Computed values

- monoclinic In3AsS3 (space group Cm), (010) slab, 8.1 Å thick film: r2SCAN calculated minimum vertical band gap 1.841 eV
- Ga2Al3P5 (space group C2), Cd substituting for Al (site 2 of 2), 1 in 9: PBEsol calculated largest E_g near the Fermi energy 1.401 eV, calculated energy gap between occupied and unoccupied states 0.000 eV